Calculated properties

HgZn2Te3 (Cm) by r²SCAN → cell parameter a 16.47 Å, b 4.407 Å, unit-cell edge length c 10.56 Å
Sr2Au3Ga (Pmm2) by r²SCAN → cell parameter a 4.038 Å, b 4.643 Å, unit-cell edge length c 8.066 Å, density ρ 9.178 g/cm³, mean nearest-neighbor separation 2.846 Å, average distance from Ga to its 3 nearest neighbors 2.574 Å
Cd3Zn2Te5 (Cm) by GGA-PBEsol → cell parameter a 7.732 Å, b 4.465 Å, unit-cell edge length c 18.52 Å
triclinic BiNbO4, Nb-site Pt (site 1 of 2), 1 out of 4 by r²SCAN → cell parameter a 5.536 Å, b 7.653 Å, unit-cell edge length c 7.745 Å, average distance from the dopant site to its 6 nearest neighbors 1.982 Å, volume change per atom -2.881 %